Simulation summary

amorphous In-Ga oxide (In:Ga = 3:1), O atom (bonded to 4 In; 3.30 Å from the defect) at an O vacancy (charge 0; the missing O was bonded to 3 In and 1 Ga; nearest metals In at 1.5 Å, In at 2.4 Å, Ga at 2.5 Å, In at 2.6 Å and In at 2.8 Å) | LAK on r²SCAN geometries (remark: such values missed their lab check; a learned potential made the glass; it may ionize in a larger cell; includes a lasting rearrangement of the glass) | ¹⁷O QCC (C_Q): 1.38 MHz
amorphous oxide with a metal composition of In:Ga:Zn = 1:1:2, O atom (bonded to 1 Ga and 3 Zn; 3.55 Å from the defect) at two interstitial H from a split H2 (charge 0; as one H on metal and a hydroxyl; the metals nearest to either H are Zn at 1.6 Å, Zn at 2.5 Å, In at 2.6 Å, In at 2.6 Å and In at 2.8 Å) | r2SCAN (remark: such values missed their lab check; a learned potential made the glass; the sign means little, as η is near 1) | ¹⁷O QCC (C_Q): 1.13 MHz | electric field gradient asymmetry parameter: 0.97
a-InZnO (In:Zn = 1:1), O atom (bonded to 1 In and 2 Zn; to 2 In and 2 Zn without the defect; 2.78 Å from the defect) at interstitial H (charge -1; as a hydroxyl; nearest metals Zn at 2.5 Å, Zn at 2.5 Å, In at 2.6 Å, In at 2.9 Å and In at 3.1 Å) | HSE06 on r²SCAN geometries (remark: such values missed their lab check; a learned potential made the glass; it may ionize in a larger cell; metals trap two of the electrons, and in HSE06 such forms are almost never as stable as charge +1; includes a lasting rearrangement of the glass) | ¹⁷O QCC (C_Q): 3.92 MHz
a-InGaO (In:Ga = 1:2), O atom (bonded to 1 In and 2 Ga; 3.48 Å from the defect) at an O vacancy (charge +2; the missing O was bonded to 2 In and 1 Ga; nearest metals Ga at 2.0 Å, In at 2.1 Å, In at 2.5 Å, In at 3.0 Å and In at 3.2 Å) | LAK on r²SCAN geometries (remark: such values missed their lab check; a learned potential made the glass) | ¹⁷O QCC (C_Q): 5.71 MHz
a-GaZnO (Ga:Zn = 5:1), O atom (bonded to 2 Ga and 1 Zn; 3.15 Å from the defect) at an O vacancy holding one H (charge +1; as H on metal; the missing O was bonded to 3 Ga; nearest metals Ga at 1.7 Å, Ga at 2.3 Å, Ga at 2.5 Å, Ga at 2.9 Å and Ga at 3.3 Å) | HSE06 on r²SCAN geometries (remark: such values missed their lab check; a learned potential made the glass) | ¹⁷O QCC (C_Q): 5.31 MHz
a-InGaZnO4 (low density, 5.24 g/cc), O atom (bonded to 1 In, 1 Ga and 1 Zn; 2.90 Å from the defect) at interstitial H (charge +1; as a hydroxyl; nearest metals Ga at 2.4 Å, Ga at 2.6 Å, In at 2.8 Å, In at 3.1 Å and Zn at 3.3 Å) | HSE06 on r²SCAN geometries (remark: such values missed their lab check; a learned potential made the glass; includes a lasting rearrangement of the glass) | ¹⁷O QCC (C_Q): 5.37 MHz
a-InZnO (In:Zn = 5:1), O atom (bonded to 3 In and 1 Zn; 3.05 Å from the defect) at interstitial H (charge -1; as H on metal; nearest metals In at 1.7 Å, In at 1.8 Å, In at 2.7 Å, Zn at 3.4 Å and Zn at 3.6 Å) | LAK on r²SCAN geometries (remark: such values missed their lab check; a learned potential made the glass; usually not the lowest form at this charge) | ¹⁷O QCC (C_Q): 1.75 MHz
amorphous oxide with a metal composition of In:Ga:Zn = 1:2:1, O atom (bonded to 1 In, 1 Ga and 2 Zn; 2.68 Å from the defect) at an O vacancy with one H 3.5 Å away (charge -1; as H on metal; the missing O was bonded to 1 In and 2 Ga; the metals nearest to the vacant site are In at 1.5 Å, Ga at 1.7 Å, In at 2.6 Å, Ga at 2.9 Å and Ga at 3.2 Å) | HSE06 on r²SCAN geometries (remark: such values missed their lab check; a learned potential made the glass; metals trap two of the electrons, and in HSE06 such forms are almost never as stable as charge +1) | ¹⁷O QCC (C_Q): 2.55 MHz
amorphous oxide with a metal composition of In:Ga:Zn = 1:4:1, O atom (bonded to 2 In and 1 Ga; 3.06 Å from the defect) at interstitial H (charge -1; as H on metal; nearest metals Zn at 1.7 Å, In at 1.8 Å, Ga at 2.8 Å, Ga at 2.9 Å and Ga at 3.4 Å) | HSE06 on r²SCAN geometries (remark: such values missed their lab check; a learned potential made the glass; usually not the lowest form at this charge) | ¹⁷O QCC (C_Q): 6.28 MHz
amorphous oxide with a metal composition of In:Ga:Zn = 3:2:1, O atom (bonded to 3 In and 1 Ga; 3.45 Å from the defect) at an O vacancy (charge +2; the missing O was bonded to 1 In, 2 Ga and 1 Zn; nearest metals Zn at 2.4 Å, Ga at 2.5 Å, In at 2.8 Å, Ga at 2.9 Å and Ga at 3.5 Å) | HSE06 on r²SCAN geometries (remark: such values missed their lab check; a learned potential made the glass) | ¹⁷O QCC (C_Q): -3.93 MHz
amorphous oxide with a metal composition of In:Ga:Zn = 10:1:1, O atom (bonded to 3 In and 1 Ga at 1.82 to 2.46 Å), defect-free, quenched sample 6 | LAK on r²SCAN geometries (remark: such values missed their lab check; a learned potential made the glass; the sign means little, as η is near 1) | ¹⁷O QCC (C_Q): -2.77 MHz
amorphous oxide with a metal composition of In:Ga:Zn = 2:1:2, O atom (bonded to 1 In, 1 Ga and 2 Zn at 1.88 to 2.27 Å), defect-free, quenched sample 5 | LAK on r²SCAN geometries (remark: such values missed their lab check; a learned potential made the glass; the sign means little, as η is near 1) | ¹⁷O QCC (C_Q): -2.53 MHz
a-InGaO (In:Ga = 1:1), O atom (bonded to 3 In and 1 Ga; 3.98 Å from the defect) at interstitial H (charge +1; as a hydroxyl; nearest metals Ga at 2.5 Å, In at 2.7 Å, In at 2.7 Å, Ga at 2.8 Å and In at 3.1 Å) | HSE06 on r²SCAN geometries (remark: such values missed their lab check; a learned potential made the glass) | ¹⁷O QCC (C_Q): 1.72 MHz
amorphous oxide with a metal composition of In:Ga:Zn = 2:3:1, O atom (bonded to 2 In and 1 Ga at 1.86 to 2.18 Å), defect-free, quenched sample 7 | r²SCAN with semicore states (remark: such values missed their lab check; a learned potential made the glass) | ¹⁷O QCC (C_Q): 5.07 MHz
amorphous oxide with a metal composition of In:Ga:Zn = 5:1:3, O atom (bonded to 2 In and 2 Zn; 2.92 Å from the defect) at two interstitial H from a split H2 (charge 0; as one H on metal and a hydroxyl; the metals nearest to either H are Zn at 1.7 Å, Zn at 2.0 Å, In at 2.5 Å, In at 2.6 Å and In at 2.6 Å) | r2SCAN (remark: such values missed their lab check; a learned potential made the glass) | ¹⁷O QCC (C_Q): 3.59 MHz | electric field gradient asymmetry parameter: 0.21
a-InZnO (In:Zn = 1:3), O atom (bonded to 1 In and 3 Zn; 3.82 Å from the defect) at interstitial H (charge -1; as a hydroxyl; nearest metals Zn at 2.4 Å, Zn at 2.4 Å, Zn at 2.7 Å, Zn at 2.8 Å and Zn at 2.9 Å) | HSE06 on r²SCAN geometries (remark: such values missed their lab check; a learned potential made the glass; it may ionize in a larger cell; metals trap two of the electrons, and in HSE06 such forms are almost never as stable as charge +1; includes a lasting rearrangement of the glass) | ¹⁷O QCC (C_Q): 2.68 MHz